Calculations on BaSrPdAg (space group Amm2) with hybrid DFT (HSE06) yield a density of states within about 0.2 eV of the Fermi level of 0.431 states/eV per atom and a mean Fermi velocity of 5.534 10⁵ m/s. With PBEsol+SOC, we obtain for CoRu₃ (space group C2/m) a density of states within about 0.2 eV of the Fermi level of 1.161 states/eV per atom. Calculations on Mg2Zn3Al (space group R-3m) (+0.8% biaxial strain in the (0001) plane) with hybrid DFT (HSE06) yield a density of states within about 0.2 eV of the Fermi level of 0.269 states/eV per atom, an energy relative to the unstrained cell of 0.923 meV/atom and a mean in-plane stress, positive in tension of 0.912 GPa. With DFT-PBEsol, we obtain for ZrNb₂C₂ (space group Immm) a density of states within about 0.2 eV of the Fermi level of 0.317 states/eV per atom, a shear modulus (Hill average) of 135.5 GPa, a Young's modulus (Hill average) of 334.3 GPa, a Drude plasma energy (mean over directions) of 4.099 eV, a resistivity times mean free path, ρλ (mean over directions) of 16.39 10⁻¹⁶ Ω m² and a Poisson's ratio (Hill average) of 0.233.